Simulation summary

| Crystal | Space group | Functional | Calculated band gap [eV] |
|---|---|---|---|
| DyPtSb | F-43m | HSE06 | 0.00 |